First-principles data

At the GGA-PBEsol level, random substitution of aluminum by molybdenum in cubic Al in Fm-3m, cubic (5.8 for every 100 atomic sites of the perfect crystal) shows a minimum interatomic distance r_min for Mo-Mo pairs of 3.08 Å, a shortest Mo–Al distance of 2.65 Å and a minimum interatomic distance r_min for Al-Al pairs of 2.64 Å.